Within r2SCAN+rVV10, initially bare a-Al2O3 with 9.9 HBr adsorbed per nm² (1.11 nm^2 surface supercell) (remark: a rebuilt layer, which a real surface needn't reach; one patch of a glass that a learned potential made) is found to have an average Bader charge, before surface modification, on surface Al atoms that receive 1 added Br of 2.58 e, a q_Al from Bader analysis, averaged over surface Al with 1 bonded added Br, after modification of 2.57 e, an average backbond length to O before the modification for surface Al bound to 1 of the added Br (intact backbonds only) of 1.784 Å and an average backbond length to O after the modification for surface Al bound to 1 of the added Br (intact backbonds only) of 1.819 Å.